Simulation summary

ordered Hf0.5Zr0.5S2 (P-3m1) by rev-vdW-DF2 => a-axis lattice constant 3.634 Å, c 11.63 Å
Nb4CN4 (I4/m) by PBEsol => density of states within about 0.4 eV of the Fermi energy 0.251 states/eV per atom, mixing energy relative to Nb4N5 and Nb4C5 in the I4/m structure 7.624 meV per atom
TiO2 (P6_222) by PBE (remark: doubtful: it includes the strain energy of another functional's geometry) => formation enthalpy -2.98 eV per atom [experiment: TiO2 (rutile, P42/mnm): formation enthalpy = -944.75 kJ/mol (298.15 K, oxygen combustion calorimetry)]
alpha-quartz GeO2 (P3121), neutral Cu interstitial, 27-atom cell by PBE => calculated maximum bandgap in the neighbourhood of the Fermi energy 0.935 eV, calculated HOMO-LUMO energy gap ΔEHL 0.000 eV [experiment: undoped GeO2 (hexagonal, quartz type, P3121): band gap = 6.6 eV]
beta-Ge3N4 (0001) surface (P6_3/m), 6.2 Å film by PBE => IP 6.07 eV
Si5C3, sheet by PBEsol (remark: doubtful: the cell and its end members may not have kept one structure) => formation energy with respect to pure C and Si sheets of the same structure 240.1 meV per atom
NiAl4 (I4/m) by MACE-MPA-0 (machine-learned potential) => cell volume per atom 14.5 A^3/atom
Re2Nb3Sc (Imm2) by PBE => formation enthalpy -0.14 eV per atom
Ga4As3N (P-43m) by PBEsol => shear modulus (VRH average) 43.82 GPa, Young's modulus (Voigt–Reuss–Hill average) 112.0 GPa, mixing energy relative to GaAs and GaN in the F-43m structure 200.6 meV per atom, ν_VRH 0.278, empirical-model Hv 6.616 GPa, polycrystalline longitudinal sound velocity 5.068 km/s
SnCdPbTe3 (11-20) surface (P3m1), 4.4 Å film by AM05 (remark: doubtful: it includes the strain energy of another functional's geometry) => E_surf 0.17 J/m^2
alpha-cristobalite SiO2 (100) surface, 5.0 Å film by AM05 => IP 8.49 eV [experiment: SiO2 (amorphous): ionisation energy = 9.4 eV]
InNa3 (100) surface (I4/mmm), 4.8 Å film by PBEsol => work function 2.70 eV
ordered InP0.6As0.4 (R3m) by PBEsol (remark: doubtful: the gap is so narrow that the bands may be inverted) => electron band mass 0.02 m₀
SnMo3S8 (P-6m2), molybdenum-site rhenium (site 2 of 2), 16.7% Re by vdW-DF (remark: doubtful) => total magnetization of the cell 0.376 μ_B, largest local spin magnetic moment μ_spin 0.326 μ_B
Bi2OS2 (P4/nmm), sheet, 2 layers by PBE+D3(BJ) => IP 5.03 eV
FeSi-type RuGe (001) surface, 4.8 Å film by LAK => work function 4.58 eV
InSb, indium-site tin, 1 in 16 by r²SCAN => a-axis lattice constant 6.581 Å, average nearest-neighbor distance at the 4-coordinate dopant site 2.870 Å, ΔV_atom/V_atom 1.052 %
ordered In0.6Ga0.2Al0.2P (010) surface (Imm2), 6.0 Å film by rev-vdW-DF2 (remark: doubtful: it includes the strain energy of another functional's geometry) => E_surf 0.88 J/m^2
ordered Ga0.5Al0.5Sb0.25As0.75 (11-20) surface (R3m), 10.4 Å film by PBEsol => electron affinity 4.35 eV
GaBa3N3 (0001) surface (P6_3/m), 11.4 Å film by PBEsol => electron affinity 2.25 eV
ordered In0.5Al0.5As0.5Sb0.5 (R3m) by r²SCAN => density of states within about 0.4 eV of the Fermi energy 0.389 states/eV per atom
Ru8Ge2BP (I4mm) by PBEsol => cell volume per atom 13.4 A^3/atom
MnFe6Co (Amm2), neutral Co-on-Fe antisite (site 4 of 4), 32-atom cell, from the pure elements by MACE-MPA-0 (machine-learned potential) => formation energy -0.02 eV
K3SbS4 (Cmc2_1) by PBE+D3 => formation enthalpy -1.00 eV per atom
NiPtGeSi (Pmn2_1) by AM05 => calculated VBM–CBM gap 0.00 eV
SnHf2S6, neutral sulfur-site vacancy (next to 3 Hf) in a sheet, 27-atom cell by LAK => work function 5.05 eV
Sn2TiS6, tin-site antimony in a sheet, 1 in 6 by SCAN (remark: doubtful) => total magnetization of the cell 0.500 μ_B, largest local spin magnetic moment μ_spin 0.069 μ_B
AlVLi2O4 (Pmmn), neutral lithium-site vacancy, 32-atom cell, from the pure elements by r2SCAN+rVV10 => formation energy 2.18 eV
TiBaO3 (Cmm2), neutral interstitial titanium, under +2.4% of biaxial strain in the (110) plane, 30-atom cell by PBE (remark: doubtful: the moment doesn't fit the electron count, so bands are partly filled on this k-mesh) => total magnetization of the cell 2.439 μ_B, largest local spin magnetic moment μ_spin 0.838 μ_B
ScIn2Ga3N6 (Cm) by PET-OMat-S (machine-learned potential) => cell volume per atom 13.6 A^3/atom
cubic perovskite TiSrO3 by PBE => a-axis lattice constant 3.936 Å [experiment: a = 3.905 Å (perovskite, 298 K)]
Sc2OSSe (P6_3mc) by PBEsol (remark: without LO-TO splitting) => highest-frequency Γ mode without LO–TO splitting 422 cm^-1